compound  symmetry  system  functional  remark  result
4H-silicon carbide  P6_3mc, No. 186  Ga-C pair (Ga(Si)–C(i)), 4H polytype, -1 charge state, Si site with 4 C neighbors at 1.88–1.89 Å and C site with 4 Si neighbors at 1.88–1.90 Å  r²SCAN  such values missed their lab check  C 1s XPS binding energy shift from the pristine host (initial-state approximation, one atom 3.6 Å away from the defect center) -0.60 eV; C 1s XPS binding energy shift from the pristine host (initial-state approximation, one atom 3.7 Å away from the defect center) -0.60 eV; initial-state C 1s core-level binding-energy shift relative to the perfect crystal (single atom 3.9 Å from the defect center, lower value of the 2 inequivalent sites at that distance) -0.60 eV; C 1s BE shift vs. defect-free bulk in the initial-state approximation (single atom 3.9 Å from the defect centre, higher-valued of 2 environments at this distance) -0.18 eV
C  Fd-3m  Be on C's site next to O on C's site, charge -2  r²SCAN  such values missed their lab check; one k-point can split like atoms by about 0.3 eV  initial-state C 1s core-level binding-energy shift relative to the perfect crystal (single atom 1.9 Å from the defect center, lower value of the 2 inequivalent sites at that distance) -4.14 eV; carbon 1s initial-state chemical shift in binding energy, referenced to the perfect lattice and averaged over the 2 atoms in the higher-valued of 2 distinct sets lying 1.9 Å from the centre of the defect 0.21 eV; C 1s binding-energy shift from the defect-free crystal in the initial-state approximation (average of 2 atoms 2.1 Å from the defect center) -4.11 eV; C 1s XPS binding energy shift from the pristine host (initial-state approximation, one atom 2.3 Å away from the defect center) -5.07 eV; C 1s binding-energy shift from the defect-free crystal in the initial-state approximation (average of 2 atoms 2.5 Å from the defect center) -1.27 eV; C 1s binding-energy shift from the defect-free crystal in the initial-state approximation (average of 2 atoms 2.6 Å from the defect center) -1.08 eV